{"formula": "AgC2N3", "sg": "Pnma", "xc": "DFT-PBEsol", "energy of formation [eV per atom]": 0.40}
{"formula": "HfPd2CoSi4", "sg": "Pm", "xc": "OFR2", "remark": "doubtful: it includes the strain energy of another functional's geometry", "energy of formation [eV per atom]": -0.46}